First-principles data

hybrid DFT (HSE06) run on RuPtO4 (P21/c), N_i⁰ center, supercell of 24 atoms finished: average DOS within approximately ±0.4 eV of the Fermi level = 0.173 states/eV per atom
DFT (PBEsol) run on HfZr2TiSi8 (Amm2), Nb substituting for Zr, 1 in 8 finished: average DOS within approximately ±0.4 eV of the Fermi level = 0.296 states/eV per atom
DFT (PBEsol) run on MnB2 (P6/mmm), F substituting for B, 1 in 16 finished: average DOS within approximately ±0.4 eV of the Fermi level = 0.358 states/eV per atom, spin polarization P close to the Fermi level = -9.91 %, cell spin magnetic moment = 2.341 μB, largest atomic spin magnetic moment = 2.311 μB
HISS run on V7Ir (I4/mmm) finished: average DOS within approximately ±0.4 eV of the Fermi level = 0.737 states/eV per atom